Simulation summary

InOBr on MoO3
functional: r2SCAN+rVV10 with HSE06 band edges
remark: this method failed a lab check: barrier for holes
valence-band edge of MoO3 above that of InOBr: -1.62 eV

MgBr2/ZrNCl van der Waals heterostructure
functional: r2SCAN+rVV10 with HSE06 band edges
remark: this method failed a lab check: barrier for holes
valence-band edge of ZrNCl above that of MgBr2: 0.622 eV

BiITe/MoS2 van der Waals heterostructure
functional: r2SCAN+rVV10 with HSE06 band edges
remark: this method failed a lab check: barrier for holes
valence-band edge of MoS2 above that of BiITe: -0.406 eV

WSeS/PtTe2 van der Waals heterostructure
functional: r2SCAN+rVV10 with HSE06 band edges
remark: this method failed a lab check: barrier for holes
valence-band edge of PtTe2 above that of WSeS: 1.27 eV